Calculated properties

Calculations on Pb6SiO8 (space group F-43m) with LAK yield a photon energy at which the absorption coefficient reaches 10 μm⁻¹ of 3.456 eV, a power reflection coefficient at 589 nm of 15.39 %, a n(589 nm) of 2.291, a 589 nm extinction coefficient of 0.000, a n(193 nm) of 1.563 and a 193 nm extinction coefficient of 1.475.
Calculations on LiSrP (space group #194) with hybrid DFT (HSE06) yield a photon energy at which the absorption coefficient reaches 10 μm⁻¹ of 3.007 eV, a power reflection coefficient at 589 nm of 24.73 %, a n(589 nm) of 2.979, a 589 nm extinction coefficient of 0.003, a n(193 nm) of 1.699 and a 193 nm extinction coefficient of 1.599.
With LAK, we obtain for NaCuAl<sub>2</sub>O<sub>4</sub> (space group #166) (periodic 1/1 multilayer) a photon energy at which the absorption coefficient reaches 10 μm⁻¹ of 3.361 eV, a power reflection coefficient at 589 nm of 10.31 %, a n(589 nm) of 1.946, a 589 nm extinction coefficient of 0.003, a n(193 nm) of 1.727 and a 193 nm extinction coefficient of 0.337.
With B1WC, we obtain for Mg<sub>4</sub>HgZnO<sub>6</sub> (space group #164) a photon energy at which the absorption coefficient reaches 10 μm⁻¹ of 3.096 eV, a power reflection coefficient at 589 nm of 12.07 %, a n(589 nm) of 2.065, a 589 nm extinction coefficient of 0.000, a n(193 nm) of 1.998 and a 193 nm extinction coefficient of 0.498.
Calculations on Ba<sub>2</sub>HfS<sub>4</sub> (space group #139) with DFT (r2SCAN) yield a photon energy at which the absorption coefficient reaches 10 μm⁻¹ of 2.516 eV, a power reflection coefficient at 589 nm of 23.85 %, a n(589 nm) of 2.907, a 589 nm extinction coefficient of 0.073, a n(193 nm) of 2.154 and a 193 nm extinction coefficient of 1.378.
With hybrid DFT (HSE06), we obtain for Rb2NaAsCl6 (space group Fm-3m) a photon energy at which the absorption coefficient reaches 10 μm⁻¹ of 4.254 eV, a power reflection coefficient at 589 nm of 9.177 %, a n(589 nm) of 1.869, a 589 nm extinction coefficient of 0.000, a n(193 nm) of 2.354 and a 193 nm extinction coefficient of 0.719.
Calculations on Ge<sub>6</sub>SiO<sub>8</sub> (space group #216) with hybrid DFT (HSE06) yield a photon energy at which the absorption coefficient reaches 10 μm⁻¹ of 4.407 eV, a power reflection coefficient at 589 nm of 11.64 %, a n(589 nm) of 2.036, a 589 nm extinction coefficient of 0.000, a n(193 nm) of 2.019 and a 193 nm extinction coefficient of 1.174.
Calculations on CaMg<sub>2</sub>NSb (space group #123) with hybrid DFT (HSE06) yield a photon energy at which the absorption coefficient reaches 10 μm⁻¹ of 1.998 eV, a power reflection coefficient at 589 nm of 31.34 %, a n(589 nm) of 3.453, a 589 nm extinction coefficient of 0.537, a n(193 nm) of 1.230 and a 193 nm extinction coefficient of 1.967.
Calculations on BeO (beryllium oxide) (space group #136) with evGW0@r2SCAN yield a photon energy at which the absorption coefficient reaches 10 μm⁻¹ of 11.06 eV, a power reflection coefficient at 589 nm of 5.172 %, a n(589 nm) of 1.589, a 589 nm extinction coefficient of 0.000, a n(193 nm) of 1.659 and a 193 nm extinction coefficient of 0.000. In experiments on BeO (bromellite, P63mc), the refractive index is 1.728 (single crystal, birefringent).
Calculations on K<sub>2</sub>HgTe<sub>2</sub> (space group #139) with DFT (r2SCAN) yield a photon energy at which the absorption coefficient reaches 10 μm⁻¹ of 3.127 eV, a power reflection coefficient at 589 nm of 16.23 %, a n(589 nm) of 2.349, a 589 nm extinction coefficient of 0.025, a n(193 nm) of 1.799 and a 193 nm extinction coefficient of 1.505.
With hybrid DFT (HSE06), we obtain for 2H-YCuO<sub>2</sub> (space group #194) a photon energy at which the absorption coefficient reaches 10 μm⁻¹ of 4.168 eV, a power reflection coefficient at 589 nm of 11.22 %, a n(589 nm) of 2.007, a 589 nm extinction coefficient of 0.000 and a n(193 nm) of 1.642.
Calculations on CaBiO<sub>2</sub>I (space group #107) with DFT (r2SCAN) yield a photon energy at which the absorption coefficient reaches 10 μm⁻¹ of 3.246 eV, a power reflection coefficient at 589 nm of 17.46 %, a n(589 nm) of 2.436, a 589 nm extinction coefficient of 0.000, a n(193 nm) of 2.373 and a 193 nm extinction coefficient of 1.781.
Calculations on Rb<sub>2</sub>TiF<sub>6</sub> (rubidium hexafluorotitanate) (space group #225) with B3PW91 yield a photon energy at which the absorption coefficient reaches 10 μm⁻¹ of 7.706 eV, a power reflection coefficient at 589 nm of 3.709 %, a n(589 nm) of 1.477, a 589 nm extinction coefficient of 0.000, a n(193 nm) of 1.649 and a 193 nm extinction coefficient of 0.000.
Calculations on SnSe<sub>2</sub> (tin diselenide) (space group #227) with rVV10 yield a photon energy at which the absorption coefficient reaches 10 μm⁻¹ of 1.764 eV, a power reflection coefficient at 589 nm of 38.97 %, a n(589 nm) of 4.118, a n(193 nm) of 0.918 and a 193 nm extinction coefficient of 2.159. Experiment gives SnSe2 (P-3m1) a refractive index of 3.26 (at 589 nm, middle principal value).
With DFT (r2SCAN), we obtain for LiAuO2 (space group C2/m) a photon energy at which the absorption coefficient reaches 10 μm⁻¹ of 2.344 eV, a power reflection coefficient at 589 nm of 24.79 %, a n(589 nm) of 2.983, a 589 nm extinction coefficient of 0.048, a n(193 nm) of 2.317 and a 193 nm extinction coefficient of 1.306.
Calculations on KBC (space group #194) with HSEsol yield a photon energy at which the absorption coefficient reaches 10 μm⁻¹ of 1.717 eV, a power reflection coefficient at 589 nm of 40.06 %, a n(589 nm) of 2.945, a 589 nm extinction coefficient of 2.022, a n(193 nm) of 2.026 and a 193 nm extinction coefficient of 0.976.
With hybrid DFT (HSE06), we obtain for alpha-NaAlO2 (space group R-3m) a photon energy at which the absorption coefficient reaches 10 μm⁻¹ of 7.335 eV, a power reflection coefficient at 589 nm of 5.637 %, a n(589 nm) of 1.623, a 589 nm extinction coefficient of 0.000, a n(193 nm) of 1.798 and a 193 nm extinction coefficient of 0.000. In the lab, NaAlO2 (Pna21) shows a refractive index of 1.566 (at 589 nm).
With r2SCAN+rVV10, we obtain for CsAuO<sub>2</sub> (space group #12) (remark: doubtful: it relaxed to a cell whose proportions differ from the given one's by over 8%) a photon energy at which the absorption coefficient reaches 10 μm⁻¹ of 3.154 eV, a power reflection coefficient at 589 nm of 16.94 %, a n(589 nm) of 2.399, a 589 nm extinction coefficient of 0.012, a n(193 nm) of 2.118 and a 193 nm extinction coefficient of 1.059.
With B3PW91, we obtain for MgHfIrAl (space group #216) a photon energy at which the absorption coefficient reaches 10 μm⁻¹ of 2.700 eV, a power reflection coefficient at 589 nm of 39.13 %, a n(589 nm) of 4.341, a 589 nm extinction coefficient of 0.000, a n(193 nm) of 2.030 and a 193 nm extinction coefficient of 3.344.
Calculations on KNaCs<sub>2</sub>Se<sub>2</sub> (space group #99) with hybrid DFT (HSE06) yield a photon energy at which the absorption coefficient reaches 10 μm⁻¹ of 3.405 eV, a power reflection coefficient at 589 nm of 12.26 %, a n(589 nm) of 2.077, a 589 nm extinction coefficient of 0.000, a n(193 nm) of 1.454 and a 193 nm extinction coefficient of 1.229.
With DFT (r2SCAN), we obtain for Sr2MgSe3 (space group Immm) a photon energy at which the absorption coefficient reaches 10 μm⁻¹ of 3.645 eV, a power reflection coefficient at 589 nm of 17.92 %, a n(589 nm) of 2.468, a 589 nm extinction coefficient of 0.000, a n(193 nm) of 2.460 and a 193 nm extinction coefficient of 1.806.
With DFT (r2SCAN), we obtain for BaHgF<sub>4</sub> (space group #123) a photon energy at which the absorption coefficient reaches 10 μm⁻¹ of 4.318 eV, a power reflection coefficient at 589 nm of 6.709 %, a n(589 nm) of 1.699, a 589 nm extinction coefficient of 0.000 and a n(193 nm) of 1.739.
Calculations on CsInF<sub>2</sub>Cl<sub>2</sub> (space group #123) with PBEsol+D3(BJ) yield a photon energy at which the absorption coefficient reaches 10 μm⁻¹ of 5.032 eV, a power reflection coefficient at 589 nm of 7.737 %, a n(589 nm) of 1.771, a 589 nm extinction coefficient of 0.000, a n(193 nm) of 1.854 and a 193 nm extinction coefficient of 0.369.
With DFT (LDA), we obtain for NaBC (space group #194) a photon energy at which the absorption coefficient reaches 10 μm⁻¹ of 1.381 eV, a power reflection coefficient at 589 nm of 30.40 %, a n(589 nm) of 3.023, a 589 nm extinction coefficient of 1.090, a n(193 nm) of 1.761 and a 193 nm extinction coefficient of 1.342.